Formula, System, Functional, B 2s share of the extra electron's orbital in the fragmented anion [%], B 2p share of the extra electron's orbital in the fragmented anion [%], Cl 3p share of the extra electron's orbital in the fragmented anion [%], Share of the extra electron's orbital in the fragmented anion that lies outside the free atoms' occupied shells [%], Root-mean-square radius of the extra electron's orbital in the fragmented anion [Å]
gaseous BCl2(NMe3), name: dichloro(trimethylamine)boron, ωB97M-V//ωB97X-D3(BJ), 43, 27, 20, 10, 1.8